complexation equilibrium [Pd(C$_{2}$H$_{4}$NO$_{2}$)(H$_{2}$O)$_{2}$]⁺ + C$_{2}$H$_{4}$NO$_{2}$⁻ ⇄ [Pd(C$_{2}$H$_{4}$NO$_{2}$)$_{2}$] + 2 H$_{2}$O in water, ligand, in any protonation state: glycinate | PBE0-D3(BJ)/SMD//B3LYP-D4 with no outer waters (remark: the same calculation in ωB97M-V/SMD missed its lab check; the method's mean absolute error on like measurements is 10.0 log units; a structure keeps a stray imaginary mode) | binding constant expressed as log10 K at 25 °C: 22.0
the aqueous equilibrium [Ce(C3H3O4)(OH)(H2O)6]²⁺ + C3H2O4²⁻ ⇌ [Ce(C3H2O4)2(H2O)4] + 3 H2O, ligand, in any protonation state: malonate | r²SCAN-D4/SMD//B3LYP-D4 with no outer waters (remark: the same calculation in ωB97M-V/SMD missed its lab check; the method's mean absolute error on like measurements is 10.1 log units) | binding constant expressed as log10 K at 25 °C: 22.2
reaction [Fe(C$_{2}$H$_{3}$O$_{2}$)(H$_{2}$O)$_{5}$]⁺ + C$_{2}$H$_{3}$O$_{2}$⁻ ⇌ [Fe(C$_{2}$H$_{3}$O$_{2}$)$_{2}$(H$_{2}$O)$_{4}$] + H$_{2}$O in water, ligand, in any protonation state: acetate | ωB97M-V/C-PCM//B3LYP-D4 with no outer waters (remark: the same calculation in ωB97M-V/SMD missed its lab check) | binding constant expressed as log10 K at 25 °C: 9.4
reaction [Co(C$_{2}$H$_{7}$NO)(H$_{2}$O)$_{4}$]³⁺ + C$_{2}$H$_{7}$NO ⇌ [Co(C$_{2}$H$_{7}$NO)$_{2}$(H$_{2}$O)$_{2}$]³⁺ + 2 H$_{2}$O in aqueous solution, ligand, in any protonation state: ethanolamine | DLPNO-CCSD(T)/CBS//B3LYP-D4 plus ωB97M-V/SMD solvation with no outer waters (remark: the same calculation in ωB97M-V/SMD missed its lab check; the method's mean absolute error on like measurements is 9.5 log units) | binding constant expressed as log10 K at 25 °C: 16.7
aqueous-phase conversion of [Ti(H$_{2}$O)$_{6}$]³⁺ to [Ti(C$_{6}$H$_{4}$O$_{2}$)(H$_{2}$O)$_{4}$]⁺ by uptake of C$_{6}$H$_{4}$O$_{2}$²⁻ and loss of 2 H$_{2}$O, ligand, in any protonation state: catecholate | LC-ωPBE-D3(BJ)/SMD//B3LYP-D4 with no outer waters (remark: the same calculation in ωB97M-V/SMD missed its lab check; the method's mean absolute error on like measurements is 10.4 log units) | binding constant expressed as log10 K at 25 °C: 42.3
formation of [VO(C$_{2}$H$_{5}$O$_{7}$P$_{2}$)(OH)(H$_{2}$O)$_{2}$]²⁻ and 2 H$_{2}$O from aqueous [VO(H$_{2}$O)$_{5}$]²⁺ and C$_{2}$H$_{4}$O$_{7}$P$_{2}$⁴⁻, ligand, in any protonation state: 1-hydroxyethane-1,1-diphosphonate | r²SCAN-D4/SMD//B3LYP-D4 with 12 explicit outer waters (remark: the same calculation in ωB97M-V/SMD missed its lab check; the method's mean absolute error on like measurements is 2.9 log units; a structure keeps a stray imaginary mode) | binding constant expressed as log10 K at 25 °C: 19.8
reaction [Pd(C$_{2}$H$_{3}$O$_{2}$)(H$_{2}$O)$_{3}$]⁺ + C$_{2}$H$_{3}$O$_{2}$⁻ ⇌ [Pd(C$_{2}$H$_{3}$O$_{2}$)$_{2}$(H$_{2}$O)$_{2}$] + H$_{2}$O in water, ligand, in any protonation state: acetate | r²SCAN-D4/SMD//B3LYP-D4 with 12 explicit outer waters (remark: the same calculation in ωB97M-V/SMD missed its lab check; the method's mean absolute error on like measurements is 2.9 log units) | binding constant expressed as log10 K at 25 °C: 0.4
aqueous equilibrium [Ce(H2O)8]³⁺ + H2NSO3⁻ ⇌ [Ce(H2NSO3)(H2O)8]²⁺, ligand, in any protonation state: sulfamate | PBE0-D3(BJ)/SMD//B3LYP-D4 with no outer waters (remark: the same calculation in ωB97M-V/SMD missed its lab check; the method's mean absolute error on like measurements is 10.0 log units) | binding constant expressed as log10 K at 25 °C: 1.5
complex formation step Ag(CH$_{2}$N$_{5}$)(H$_{2}$O) + CH$_{2}$N$_{5}$⁻ ⇄ Ag(CH$_{2}$N$_{5}$)$_{2}$⁻ + H$_{2}$O in aqueous medium, ligand, in any protonation state: 5-aminotetrazolate | PBE0-D3(BJ)/SMD//B3LYP-D4 with no outer waters (remark: the same calculation in ωB97M-V/SMD missed its lab check; the method's mean absolute error on like measurements is 10.0 log units) | binding constant expressed as log10 K at 25 °C: 7.9
substitution of H$_{2}$O in [Pd(H$_{2}$O)$_{4}$]²⁺ by Br⁻ to give [PdBr(H$_{2}$O)$_{3}$]⁺ in water | DLPNO-CCSD(T)/CBS//B3LYP-D4 plus ωB97M-V/SMD solvation with no outer waters (remark: the same calculation in ωB97M-V/SMD missed its lab check; the method's mean absolute error on like measurements is 9.5 log units) | binding constant expressed as log10 K at 25 °C: 18.5
solution-phase equilibrium C$_{2}$H$_{4}$NO$_{2}$⁻ + [Ge(H$_{2}$O)$_{4}$]²⁺ ⇌ [Ge(C$_{2}$H$_{5}$NO$_{2}$)(OH)(H$_{2}$O)]⁺ + 2 H$_{2}$O (solvent: water), ligand, in any protonation state: glycinate | DLPNO-CCSD(T)/CBS//B3LYP-D4 plus ωB97M-V/SMD solvation with no outer waters (remark: the same calculation in ωB97M-V/SMD missed its lab check; the method's mean absolute error on like measurements is 9.5 log units) | binding constant expressed as log10 K at 25 °C: 28.3
aqueous equilibrium [Cu(H2PO4)2(H2O)4] + H2PO4⁻ ⇌ [Cu(H2PO4)3(H2O)2]⁻ + 2 H2O, ligand, in any protonation state: phosphate | PBE0-D3(BJ)/SMD//B3LYP-D4 with no outer waters (remark: the same calculation in ωB97M-V/SMD missed its lab check; the method's mean absolute error on like measurements is 10.0 log units) | binding constant expressed as log10 K at 25 °C: 7.6
reaction [GeF(H$_{2}$O)$_{2}$]⁺ + F⁻ ⇌ [GeF$_{2}$(H$_{2}$O)] + H$_{2}$O in aqueous solution | ωB97M-V/SMD//B3LYP-D4 with 12 explicit outer waters (remark: this method missed its lab check; the method's mean absolute error on like measurements is 2.5 log units) | binding constant expressed as log10 K at 25 °C: 5.7 | standard reaction Gibbs energy at 25 °C: -32.6 kJ mol⁻¹
the aqueous equilibrium [Ir(H2O)6]³⁺ + C2H7NO ⇌ [Ir(C2H7NO)(H2O)4]³⁺ + 2 H2O, ligand, in any protonation state: ethanolamine | ωB97M-V/SMD//B3LYP-D4 with 12 explicit outer waters plus a DLPNO-CCSD(T) correction found without them (remark: the same calculation in ωB97M-V/SMD missed its lab check; the method's mean absolute error on like measurements is 2.3 log units) | binding constant expressed as log10 K at 25 °C: 14.2
substitution of H$_{2}$O in [Ru(H$_{2}$O)$_{6}$]²⁺ by Br⁻ to give [RuBr(H$_{2}$O)$_{5}$]⁺ in water | ωB97M-V/SMD//B3LYP-D4 with 12 explicit outer waters (remark: this method missed its lab check; the method's mean absolute error on like measurements is 2.5 log units; a structure keeps a stray imaginary mode) | binding constant expressed as log10 K at 25 °C: 0.7 | standard reaction Gibbs energy at 25 °C: -4.0 kJ mol⁻¹
[Ga(C$_{6}$H$_{5}$N$_{3}$)(H$_{2}$O)$_{5}$]³⁺(aq) + C$_{6}$H$_{5}$N$_{3}$(aq) ⇌ [Ga(C$_{6}$H$_{5}$N$_{3}$)$_{2}$(H$_{2}$O)$_{4}$]³⁺(aq) + H$_{2}$O, ligand, in any protonation state: benzotriazole | r²SCAN-D4/SMD//B3LYP-D4 with 12 explicit outer waters (remark: the same calculation in ωB97M-V/SMD missed its lab check; the method's mean absolute error on like measurements is 2.9 log units) | binding constant expressed as log10 K at 25 °C: 0.6
reaction [Ba(H$_{2}$O)$_{9}$]²⁺ + C$_{2}$H$_{6}$O$_{7}$P$_{2}$²⁻ ⇌ [Ba(C$_{2}$H$_{6}$O$_{7}$P$_{2}$)(H$_{2}$O)$_{7}$] + 2 H$_{2}$O in aqueous solution, ligand, in any protonation state: 1-hydroxyethane-1,1-diphosphonate | ωB97M-V/SMD//B3LYP-D4 with no outer waters (remark: this method missed its lab check; the method's mean absolute error on like measurements is 9.3 log units) | binding constant expressed as log10 K at 25 °C: 8.5 | standard reaction Gibbs energy at 25 °C: -48.8 kJ mol⁻¹
the aqueous equilibrium [Ni(C2H4NO2)2(H2O)2] + C2H4NO2⁻ ⇌ [Ni(C2H4NO2)3]⁻ + 2 H2O, ligand, in any protonation state: glycinate | r²SCAN-D4/SMD//B3LYP-D4 with 12 explicit outer waters (remark: the same calculation in ωB97M-V/SMD missed its lab check; the method's mean absolute error on like measurements is 2.9 log units) | binding constant expressed as log10 K at 25 °C: 6.7
aqueous equilibrium [Pb(HO2)(H2O2)(OH)(H2O)] + HO2⁻ ⇌ [Pb(HO2)3]⁻ + 2 H2O, ligand, in any protonation state: peroxide | PBE0-D3(BJ)/SMD//B3LYP-D4 with 12 explicit outer waters (remark: the same calculation in ωB97M-V/SMD missed its lab check; the method's mean absolute error on like measurements is 3.3 log units) | binding constant expressed as log10 K at 25 °C: 2.4
aqueous equilibrium [La(H2O)9]³⁺ + Br⁻ ⇌ [LaBr(H2O)7]²⁺ + 2 H2O | ωB97M-V/SMD//B3LYP-D4 with 12 explicit outer waters (remark: this method missed its lab check; the method's mean absolute error on like measurements is 2.5 log units; a species often fell apart among outer waters) | binding constant expressed as log10 K at 25 °C: -4.2 | standard reaction Gibbs energy at 25 °C: 24.1 kJ mol⁻¹
reaction of [Zn(NH$_{2}$OH)$_{2}$(H$_{2}$O)$_{4}$]²⁺ with NH$_{2}$OH in water to give [Zn(NH$_{2}$OH)$_{3}$(H$_{2}$O)$_{3}$]²⁺ and H$_{2}$O, ligand, in any protonation state: hydroxylamine | r²SCAN-D4/SMD//B3LYP-D4 with 12 explicit outer waters (remark: the same calculation in ωB97M-V/SMD missed its lab check; the method's mean absolute error on like measurements is 2.9 log units; a structure keeps a stray imaginary mode) | binding constant expressed as log10 K at 25 °C: 1.2
reaction [Fe(H$_{3}$SiO$_{4}$)(H$_{2}$O)$_{5}$]⁺ + H$_{3}$SiO$_{4}$⁻ ⇌ [Fe(H$_{3}$SiO$_{4}$)$_{2}$(H$_{2}$O)$_{4}$] + H$_{2}$O in water, ligand, in any protonation state: silicate | r²SCAN-D4/SMD//B3LYP-D4 with no outer waters (remark: the same calculation in ωB97M-V/SMD missed its lab check; the method's mean absolute error on like measurements is 10.1 log units) | binding constant expressed as log10 K at 25 °C: 7.9
aqueous equilibrium [Hg(C2H5NO2)(OH)]⁺ + C2H4NO2⁻ + H2O ⇌ [Hg(C2H4NO2)2(H2O)2], ligand, in any protonation state: glycinate | LC-ωPBE-D3(BJ)/SMD//B3LYP-D4 with no outer waters (remark: the same calculation in ωB97M-V/SMD missed its lab check; the method's mean absolute error on like measurements is 10.4 log units) | binding constant expressed as log10 K at 25 °C: 10.6
solution-phase equilibrium C$_{5}$H$_{7}$O$_{2}$⁻ + [In(C$_{5}$H$_{7}$O$_{2}$)(H$_{2}$O)$_{4}$]²⁺ ⇌ [In(C$_{5}$H$_{7}$O$_{2}$)$_{2}$(H$_{2}$O)$_{2}$]⁺ + 2 H$_{2}$O (solvent: water), ligand, in any protonation state: acetylacetonate | ωB97M-V/SMD//B3LYP-D4 with no outer waters (remark: this method missed its lab check; the method's mean absolute error on like measurements is 9.3 log units; a structure keeps a stray imaginary mode) | binding constant expressed as log10 K at 25 °C: 17.5 | standard reaction Gibbs energy at 25 °C: -99.9 kJ mol⁻¹
complexation equilibrium [Pd(C$_{2}$O$_{4}$)(H$_{2}$O)$_{2}$](aq) + C$_{2}$O$_{4}$²⁻(aq) ⇌ [Pd(C$_{2}$O$_{4}$)$_{2}$]²⁻(aq) + 2 H$_{2}$O, ligand, in any protonation state: oxalate | LC-ωPBE-D3(BJ)/SMD//B3LYP-D4 with no outer waters (remark: the same calculation in ωB97M-V/SMD missed its lab check; the method's mean absolute error on like measurements is 10.4 log units) | binding constant expressed as log10 K at 25 °C: 16.4
the aqueous equilibrium [VO(H2O)5]²⁺ + C6H5O7³⁻ ⇌ [VO(C6H5O7)(H2O)2]⁻ + 3 H2O, ligand, in any protonation state: citrate | LC-ωPBE-D3(BJ)/SMD//B3LYP-D4 with no outer waters (remark: the same calculation in ωB97M-V/SMD missed its lab check; the method's mean absolute error on like measurements is 10.4 log units) | binding constant expressed as log10 K at 25 °C: 31.3
reaction [Pt(NO$_{3}$)(H$_{2}$O)$_{3}$]⁺ + NO$_{3}$⁻ ⇌ [Pt(NO$_{3}$)$_{2}$(H$_{2}$O)$_{2}$] + H$_{2}$O in water, ligand, in any protonation state: nitrate | PBE0-D3(BJ)/SMD//B3LYP-D4 with 12 explicit outer waters (remark: the same calculation in ωB97M-V/SMD missed its lab check; the method's mean absolute error on like measurements is 3.3 log units) | binding constant expressed as log10 K at 25 °C: -2.1
the aqueous equilibrium [Mo(H2O)6]³⁺ + HPO4²⁻ ⇌ [Mo(HPO4)(H2O)5]⁺ + H2O, ligand, in any protonation state: phosphate | ωB97M-V/SMD//B3LYP-D4 with no outer waters (remark: this method missed its lab check; the method's mean absolute error on like measurements is 9.3 log units) | binding constant expressed as log10 K at 25 °C: 23.4 | standard reaction Gibbs energy at 25 °C: -133.6 kJ mol⁻¹
reaction of [Au(C$_{3}$H$_{4}$N$_{2}$)(H$_{2}$O)]⁺ with C$_{3}$H$_{4}$N$_{2}$ in water to give [Au(C$_{3}$H$_{4}$N$_{2}$)$_{2}$]⁺ and H$_{2}$O, ligand, in any protonation state: pyrazole | r²SCAN-D4/SMD//B3LYP-D4 with 12 explicit outer waters (remark: the same calculation in ωB97M-V/SMD missed its lab check; the method's mean absolute error on like measurements is 2.9 log units) | binding constant expressed as log10 K at 25 °C: 8.4
[Cr(C$_{3}$H$_{4}$N$_{2}$)(H$_{2}$O)$_{5}$]³⁺(aq) + C$_{3}$H$_{4}$N$_{2}$(aq) ⇌ [Cr(C$_{3}$H$_{4}$N$_{2}$)$_{2}$(H$_{2}$O)$_{4}$]³⁺(aq) + H$_{2}$O, ligand, in any protonation state: imidazole | ωB97M-V/SMD//B3LYP-D4 with no outer waters (remark: this method missed its lab check; the method's mean absolute error on like measurements is 9.3 log units) | binding constant expressed as log10 K at 25 °C: 6.9 | standard reaction Gibbs energy at 25 °C: -39.2 kJ mol⁻¹
complexation equilibrium [VO(H$_{2}$O)$_{5}$]²⁺ + H$_{2}$PO$_{4}$⁻ ⇌ [VO(H$_{2}$PO$_{4}$)(H$_{2}$O)$_{4}$]⁺ + H$_{2}$O in water, ligand, in any protonation state: phosphate | r²SCAN-D4/SMD//B3LYP-D4 with no outer waters (remark: the same calculation in ωB97M-V/SMD missed its lab check; the method's mean absolute error on like measurements is 10.1 log units) | binding constant expressed as log10 K at 25 °C: 10.0
aqueous equilibrium [In(H3SiO4)(H2O)5]²⁺ + H3SiO4⁻ ⇌ [In(H3SiO4)2(H2O)5]⁺, ligand, in any protonation state: silicate | LC-ωPBE-D3(BJ)/SMD//B3LYP-D4 with no outer waters (remark: the same calculation in ωB97M-V/SMD missed its lab check; the method's mean absolute error on like measurements is 10.4 log units) | binding constant expressed as log10 K at 25 °C: 9.7